Formula  Space group  Method  Result
FeRh3Al2 intermetallic  P4/mmm, no. 123  r²SCAN  magnetic moment 0.73 μ_B/atom
Hf3ZrSn2C2 (hafnium zirconium tin carbide)  P3m1, no. 156  r²SCAN  mean interband ε″ (800–2500 nm) 21
LaY3Mo4O14  P-1  r²SCAN+U  magnetic moment 0.36 μ_B/atom
quadruple perovskite SrCu3Sn4O12  -  r²SCAN shifted to the HSE06 gap  direct-transition absorption onset at α = 10 × 10⁴ cm⁻¹ 4.23 eV; direct-transition absorption coefficient α(589 nm) 0.00 per μm; ideal solar cell efficiency η (thickness L = 0.5 μm, direct absorption) 0.9 %